{"compound": "InGaZnO4 quenched into the amorphous state at 270 K ps⁻¹", "system": "O atom (of those within 4 Å) whose 1s level changes most at an O vacancy (charge +2)", "method": "r²SCAN with half a core hole", "remark": "such values missed their lab check; a learned potential made the glass; some sites aren't minima in HSE06; some sites include a lasting rearrangement of the glass", "O K-edge XANES onset at 0.25 Mb (mean of the 6 sites with 1 In and 2 Ga nearest neighbours, broadened by 1 eV, energy scale aligned to the measured ZnO peak) [eV]": 532.31, "mean O K-edge absorption onset over the 5 sites bonded to 1 In, 1 Ga and 2 Zn (cross-section threshold 0.25 Mb, 1 eV broadening, calibrated to the measured ZnO peak) [eV]": 531.97, "centroid of the O K-edge X-ray absorption spectrum between 528 and 548 eV, broadened by 1 eV, aligned to the experimental peak of ZnO and averaged over 34 sites [eV]": 538.75, "O K-edge absorption centroid (528–548 eV, 1 eV broadening, calibrated to the measured ZnO peak, minimum over 34 sites) [eV]": 538.27, "normalized first moment of the O K-edge XAS over 528–548 eV (1 eV broadening, energy axis aligned to the experimental ZnO peak, highest of 34 sites) [eV]": 539.33, "site-to-site variation (1σ) in the O K-edge XAS centroid energy across 34 sites [eV]": 0.25}
{"compound": "amorphous Ga-Zn oxide (Ga:Zn = 2:1)", "system": "O atom (neighbours Ga at 1.88 Å (which has 4 O), Ga at 1.92 Å (4 O), Zn at 2.05 Å (4 O), Zn at 2.11 Å (4 O)), defect-free, quenched sample 6, 1 eV broadening, energy scale calibrated to ZnO's measured peak", "method": "LAK with a full core hole on r²SCAN geometries", "remark": "such values missed their lab check; a learned potential made the glass", "rising-edge energy at 0.25 Mb in the O K-edge absorption spectrum [eV]": 532.92, "O K-edge XAS centroid (528–548 eV) [eV]": 538.72, "energy position of peak 1 of 2 in the O K-edge X-ray absorption near-edge structure [eV]": 534.6, "photon energy of O K-edge absorption peak 2 of 2 [eV]": 538.7}
{"compound": "amorphous indium gallium zinc oxide with an atomic ratio of In:Ga:Zn = 1:3:2", "system": "O atom (neighbours Ga at 1.82 Å (which has 4 O), Zn at 1.94 Å (5 O), Ga at 1.97 Å (5 O)), pristine, quenched model 5, 1 eV broadening, energies calibrated against the measured ZnO peak", "method": "r²SCAN with half a core hole", "remark": "such values missed their lab check; a learned potential made the glass", "rising-edge energy at 0.25 Mb in the O K-edge absorption spectrum [eV]": 532.62, "O K-edge XAS centroid (528–548 eV) [eV]": 539.19, "energy position of peak 1 of 3 in the O K-edge X-ray absorption near-edge structure [eV]": 535.2, "photon energy of O K-edge absorption peak 2 of 3 [eV]": 540.8, "photon energy at the 3rd of 3 O K-edge absorption maxima [eV]": 544.5}
{"compound": "amorphous indium gallium oxide with an atomic In:Ga ratio of 1:5", "system": "O atom (neighbours Ga at 1.84 Å (which has 4 O), Ga at 1.84 Å (4 O), Ga at 2.08 Å (5 O)), pristine, quenched model 8, 1 eV broadening, energies calibrated against the measured ZnO peak", "method": "LAK with a full core hole on r²SCAN geometries", "remark": "such values missed their lab check; a learned potential made the glass", "rising-edge energy at 0.25 Mb in the O K-edge absorption spectrum [eV]": 532.69, "O K-edge XAS centroid (528–548 eV) [eV]": 538.70, "energy position of peak 1 of 3 in the O K-edge X-ray absorption near-edge structure [eV]": 534.6, "photon energy of O K-edge absorption peak 2 of 3 [eV]": 538.0, "photon energy at the 3rd of 3 O K-edge absorption maxima [eV]": 545.2}
{"compound": "amorphous indium gallium oxide with an atomic In:Ga ratio of 3:1", "system": "O atom (neighbours Ga at 1.85 Å (which has 5 O), In at 2.11 Å (6 O), In at 2.21 Å (7 O), In at 2.26 Å (5 O)), pristine, quenched model 8, 1 eV broadening, energies calibrated against the measured ZnO peak", "method": "LAK with a full core hole on r²SCAN geometries", "remark": "such values missed their lab check; a learned potential made the glass", "rising-edge energy at 0.25 Mb in the O K-edge absorption spectrum [eV]": 532.41, "O K-edge XAS centroid (528–548 eV) [eV]": 538.48, "energy position of peak 1 of 3 in the O K-edge X-ray absorption near-edge structure [eV]": 534.1, "photon energy of O K-edge absorption peak 2 of 3 [eV]": 537.7, "photon energy at the 3rd of 3 O K-edge absorption maxima [eV]": 541.0}
{"compound": "amorphous indium gallium zinc oxide with an atomic ratio of In:Ga:Zn = 1:1:2", "system": "O atom (neighbours Zn at 1.96 Å (which has 3 O), Ga at 2.03 Å (3 O), In at 2.13 Å (5 O), Zn at 2.19 Å (4 O); 2.96 Å from the defect) at an O vacancy (charge 0; the missing O was bonded to 2 In, 1 Ga and 1 Zn; nearest metals Ga at 1.6 Å, In at 1.9 Å, Zn at 2.3 Å, In at 2.7 Å and Ga at 3.0 Å), 1 eV smearing, energy calibration from the experimental ZnO peak position", "method": "r²SCAN with a full core hole", "remark": "such values missed their lab check; a learned potential made the glass; includes a lasting rearrangement of the glass", "rising-edge energy at 0.25 Mb in the O K-edge absorption spectrum [eV]": 531.51, "O K-edge XAS centroid (528–548 eV) [eV]": 538.33, "energy position of peak 1 of 2 in the O K-edge X-ray absorption near-edge structure [eV]": 532.9, "photon energy of O K-edge absorption peak 2 of 2 [eV]": 536.5}